Crystal; Symmetry; Method; Remark; Result
Rb2NaMnF6; I4/mmm; r2SCAN+U+rVV10; the magnetic order is undecided; "largest atomic magnetic moment 3.30 Bohr magnetons; Js 0.32 T; min(E_non-FM) − EFM 0.0 meV per magnetic atom"
Pb2MnSiO6; P21/m; r2SCAN+U; the magnetic order is undecided; "largest atomic magnetic moment 2.59 Bohr magnetons; Js 0.26 T; min(E_non-FM) − EFM 0.0 meV per magnetic atom"
Al4 Co2 Ni1; P4/mmm, No. 123; r2SCAN meta-GGA; the magnetic order is undecided; "largest atomic magnetic moment 0.86 Bohr magnetons; Js 0.00 T; absolute value of the spin polarization at EF 0.0 %; min(E_non-FM) − EFM 0.0 meV per magnetic atom"
Ba1 Cu2 F6; I422, No. 97; HSE06 hybrid DFT; -; "largest atomic magnetic moment 0.81 Bohr magnetons; Js 0.00 T; min(E_non-FM) − EFM -29 meV per magnetic atom"
Ca1 N2 V1; P2₁/m, No. 11; r2SCAN meta-GGA; -; "largest atomic magnetic moment 0.47 Bohr magnetons; Js 0.00 T; min(E_non-FM) − EFM -39 meV per magnetic atom"
Ba2NdFeO5; P21/c; r2SCAN+U; 4f moments left out; "largest atomic magnetic moment 3.72 Bohr magnetons; Js 0.00 T; min(E_non-FM) − EFM -2 meV per magnetic atom"
Ba1 Fe1 O6 Si2; I4/m, No. 87; r2SCAN+U; -; "largest atomic magnetic moment 3.44 Bohr magnetons; Js 0.00 T; min(E_non-FM) − EFM -15 meV per magnetic atom"
Mn3CoB4; Pm; DFT (PBE); -; "largest atomic magnetic moment 1.80 Bohr magnetons; Js 1.04 T; absolute value of the spin polarization at EF 35 %; min(E_non-FM) − EFM 45 meV per magnetic atom"
Ce1 Pd1 Sn1; Pnma, No. 62; r2SCAN meta-GGA; -; "largest atomic magnetic moment 0.97 Bohr magnetons; Js 0.00 T; absolute value of the spin polarization at EF 0.0 %; min(E_non-FM) − EFM -5 meV per magnetic atom"
NaCu3Mg4O12; Im-3; r2SCAN meta-GGA; -; "largest atomic magnetic moment 0.44 Bohr magnetons; Js 0.33 T; min(E_non-FM) − EFM 5 meV per magnetic atom"
Cs2 I6 Li1 Ru1; P3̄m1, No. 164; r2SCAN+rVV10; the magnetic order is undecided; "largest atomic magnetic moment 0.82 Bohr magnetons; Js 0.03 T; min(E_non-FM) − EFM 0.0 meV per magnetic atom"
B2 O6 Ti1 V1; R3̄, No. 148; r2SCAN+U; -; "largest atomic magnetic moment 1.62 Bohr magnetons; Js 0.38 T; min(E_non-FM) − EFM 3.4 meV per magnetic atom"
Ge1 La1 Sc1; Pnma, No. 62; r2SCAN meta-GGA; -; "largest atomic magnetic moment 0.54 Bohr magnetons; Js 0.28 T; absolute value of the spin polarization at EF 18 %; min(E_non-FM) − EFM 26 meV per magnetic atom"
Ga1 Ge5 Hf1 Mn6; P6mm, No. 183; r2SCAN meta-GGA; -; "largest atomic magnetic moment 2.46 Bohr magnetons; Js 0.00 T; absolute value of the spin polarization at EF 0.0 %; min(E_non-FM) − EFM -18 meV per magnetic atom"
F3 Ta1; P6̄2m, No. 189; r2SCAN+rVV10; the magnetic order is undecided; "largest atomic magnetic moment 0.43 Bohr magnetons; Js 0.21 T; min(E_non-FM) − EFM 1 meV per magnetic atom"
Co1 Ga1 Hf1; P6̄2m, No. 189; r2SCAN meta-GGA; -; "largest atomic magnetic moment 0.90 Bohr magnetons; Js 0.07 T; absolute value of the spin polarization at EF 0.0 %; min(E_non-FM) − EFM -20.3 meV per magnetic atom"
Ba1 Li1 Mn3 N3; P4/nmm, No. 129; r2SCAN meta-GGA; -; "largest atomic magnetic moment 3.32 Bohr magnetons; Js 0.00 T; min(E_non-FM) − EFM -695 meV per magnetic atom"
Co1 Cr1 F6 Rb1; F4̄3m, No. 216; r2SCAN meta-GGA; -; "largest atomic magnetic moment 2.62 Bohr magnetons; Js 0.56 T; min(E_non-FM) − EFM 15 meV per magnetic atom"
Cl6 Ru1 Tc1; P3̄1m, No. 162; r2SCAN+rVV10; -; "largest atomic magnetic moment 1.78 Bohr magnetons; Js 0.00 T; min(E_non-FM) − EFM -121 meV per magnetic atom"
Cd1 Fe1 S2; P4̄m2, No. 115; r2SCAN meta-GGA; -; "largest atomic magnetic moment 3.28 Bohr magnetons; Js 0.00 T"
Fe1 La1 Sb2; P4/nmm, No. 129; DFT (PBE); -; "largest atomic magnetic moment 2.40 Bohr magnetons; Js 0.00 T; absolute value of the spin polarization at EF 0.0 %; min(E_non-FM) − EFM -36 meV per magnetic atom"
F6 Mn2 Tl1; Fm3̄m, No. 225; r2SCAN meta-GGA; -; "largest atomic magnetic moment 3.85 Bohr magnetons; Js 0.79 T; absolute value of the spin polarization at EF 100 %; min(E_non-FM) − EFM 56 meV per magnetic atom"
Ta1 Tc1 Ti2; P4mm, No. 99; r2SCAN+rVV10; -; "largest atomic magnetic moment 0.51 Bohr magnetons; Js 0.25 T; absolute value of the spin polarization at EF 24 %; min(E_non-FM) − EFM 6.4 meV per magnetic atom"
Al1 Mn1 Zr1; Imma, No. 74; r2SCAN meta-GGA; -; "largest atomic magnetic moment 3.42 Bohr magnetons; Js 0.53 T; absolute value of the spin polarization at EF 25 %; min(E_non-FM) − EFM 4 meV per magnetic atom"